## SrB₂O₄ in Pbca
DFT-r2SCAN results
net spin moment: 0.00 μB per atom

## CsRbGa₂TaO₅(AsO₄) in P2₁2₁2₁
DFT-r2SCAN results
net spin moment: 0.00 μB per atom

## Ga₄Hf₄N₄S₃ in P-3m1
r2SCAN+rVV10 results
net spin moment: 0.00 μB per atom

## TiMn₂ Laves phase
DFT-r2SCAN results
net spin moment: 0.00 μB per atom

## Cs₂BiVO₄(O₂) in P2₁2₁2₁
DFT-r2SCAN results
net spin moment: 0.00 μB per atom

## LiB in Pmma
DFT-PBEsol results
net spin moment: 0.00 μB per atom

## Sn₅O₈ in P4₂/m
DFT-r2SCAN results
net spin moment: 0.00 μB per atom

## LuMgHgAuS₄ in P2/m
HSEsol results
net spin moment: 0.00 μB per atom

## K₂FeGeO₄ in Pca2₁
r2SCAN+U results
remark: the magnetic order is undecided
net spin moment: 0.00 μB per atom

## CoSc₂RhTe₂ in P-4m2
DFT-r2SCAN results
net spin moment: 0.00 μB per atom

## SrBeSi in P6₃/mmc
DFT-r2SCAN results
net spin moment: 0.00 μB per atom

## SrLa₂C₆ in P2₁
DFT-r2SCAN results
net spin moment: 0.00 μB per atom